At the RPBE level, Y$_2$ScInN$_4$ (C2/m) shows an average electron effective mass of 0.38 m₀.

According to PET-OMAD-S (machine-learned potential), InGaSb$_2$ (P3m1) (remark: without LO-TO splitting) has a highest phonon wavenumber at q = 0 (without LO–TO splitting) of 197 cm^-1.